Calculated properties

When V_Ge–Si_Ge in rutile GeO₂ in P4₂/mnm is calculated with HSE06 (remark: Si_Ge–v_Ge(+2) can rearrange into a lower defect; Si_Ge–v_Ge can rearrange into a lower defect), the metastable transition level above valence band (+2/+1) is 0.35 eV and the metastable transition level below conduction band (+2/+1) is 3.39 eV.

We ran r2SCAN+rVV10 with HSE06 band edges on the Re_W defect in 2H-WS₂ in P6₃/mmc (in the growth that favours it most) and found that its formation energy with Fermi level at valence band top (charge +1) is 0.12 eV and its formation energy with Fermi level at valence band top (charge -1) is 2.62 eV.

When PdRb₂Se₂ (011) in Immm (terminated by Rb over Se, from the bulk band edges) is calculated with HSE06, the electron affinity is 1.9 eV.

When thortveitite-type Mn₂As₂O₇ is calculated with r2SCAN+U, the theoretical band gap is 2.4 eV.

When the V_Si defect in Ga₂ZnSiAs₄ in I-42m (in the growth that favours it most) is calculated with r2SCAN with HSE06 band edges, the formation energy with Fermi level in mid gap is 2.27 eV.

When F vacancy in α-AlF3 in R-3c is calculated with DD-RSH-CAM, the transition level above valence band (+1/0) is 10.91 eV, the transition level below conduction band (+1/0) is 4.73 eV, the transition level above valence band (0/-1) is 11.32 eV and the transition level below conduction band (0/-1) is 4.31 eV.

When Ni on Sc's site in BiSc(BO3)2 in R-3 is calculated with r2SCAN with HSE06 band edges, the transition level above valence band (+1/0) is 1.02 eV, the transition level below conduction band (+1/0) is 4.11 eV, the transition level above valence band (0/-1) is 1.07 eV, the transition level below conduction band (0/-1) is 4.06 eV, the transition level above valence band (-1/-3) is 4.67 eV and the transition level below conduction band (-1/-3) is 0.45 eV.

When the neutral V_Hg defect in Hg₂MgSe₂S in Cmc2₁ (Hg-rich) is calculated with r2SCAN+rVV10, the formation energy is 2.4 eV.

When SrTlSeBr in R3m is calculated with r2SCAN+rVV10, the layer step in vacuum level is 1.78 eV, the layer thickness between outermost nuclei is 5.16 Å, the layer strain when freed is -0.4 %, the layer spacing in the crystal is 8.02 Å and the shortest contact between layers is 3.75 Å.

When the Cl_S defect in Mg₂SrS₃ in P-3m1 (site 1b at 0 0 0.5, in the growth that favours it most) is calculated with r2SCAN with HSE06 band edges, the formation energy with Fermi level in mid gap is -0.54 eV.

We ran r2SCAN+rVV10 on a neutral Sc vacancy in Y3ScSb2 in Ibam (Sc-rich) and found that its unrelaxed formation energy is 1.68 eV and its change of net moment is -1.7 μB.

When the (100) surface of Ni7Ir in Fm-3m (ending in 4 Ni over Ni3Ir) is calculated with r2SCAN, the work function is 4.9 eV.

When Cu on Li's site in Li2O in Fm-3m is calculated with r2SCAN with HSE06 band edges, the zero phonon line (electron capture at charge +1) is 4.80 eV, the relaxation energy (electron capture at charge +1) is 1.11 eV, the mean phonon energy (electron capture at charge +1) is 79 meV, the lower bound on the Huang Rhys factor (electron capture at charge +1) is 14.0, the classical barrier to nonradiative capture (electron capture at charge +1) is 3.07 eV and the emission peak if radiative (electron capture at charge +1) is 3.69 eV.

When the (0001) surface of Zr6CN in P-31c (ending in N over 3 Zr and, on the other side, ending in 3 Zr over C) is calculated with r2SCAN, the mean surface energy is 2.03 J/m² and the mean tensile surface stress averaged over directions is 1.1 N/m.

When hole self-trapping in NdI₃O₉ in P2₁/c is calculated with r2SCAN, the trapping energy is 0.54 eV, the level above valence band is 1.83 eV, the distortion energy is 1.29 eV and the hopping barrier is 0.30 eV.

When strontium vacancy hopping in Sr₃CoC₃N₃ in P6₃/m (ion charge: 2, path: the easiest) is calculated with r2SCAN on a learned potential's paths, the migration barrier is 1.30 eV.

When the (10-10) surface of MgCdTe2 in P3m1 (ending in MgTe over CdTe and, on the other side, ending in CdTe over MgTe) is calculated with r2SCAN+rVV10, the mean surface energy is 0.38 J/m² and the mean tensile surface stress averaged over directions is 0.2 N/m.

When vanadium substituting for titanium in Sn₂TiO₄ in P4₂/mbc is calculated with r2SCAN with HSE06 band edges, the unpaired electrons (charge +1) is 0.00, the unpaired electrons (charge 0) is 1 and the unpaired electrons (charge -1) is 2.

When the (011) surface of Ba(N3)2 in P21/m (ending in 4 N over N) is calculated with r2SCAN, the surface energy is 0.3 J/m2.

When the Sb_Sn defect in SnCdCu₂TeSe₃ in Cm is calculated with r2SCAN+rVV10 with HSE06 band edges, the unpaired electrons (charge +1) is 0.00 and the unpaired electrons (charge 0) is 1.

We ran r2SCAN+rVV10 with HSE06 band edges on the N_Te defect in LaSrSbTe in R3m and found that its transition level above valence band (0/-1) is 0.03 eV and its transition level below conduction band (0/-1) is 0.89 eV.

When Sr₂SeS (001) in P4/mmm (terminated by SrSe over SrS, from the bulk band edges) is calculated with r2SCAN+rVV10, the electron affinity is 2.4 eV.

We ran r2SCAN+rVV10 with HSE06 band edges on Zr on La's site in SrLaAsSe in R3m and found that its transition level above valence band (+1/0) is 1.35 eV and its transition level below conduction band (+1/0) is 0.02 eV.

When Sr_Zr–Ga_Zr in monoclinic ZrO₂ is calculated with r2SCAN (remark: the host may rearrange around Ga_Zr–Sr_Zr(-1)), the metastable transition level above valence band (-1/-2) is 1.15 eV.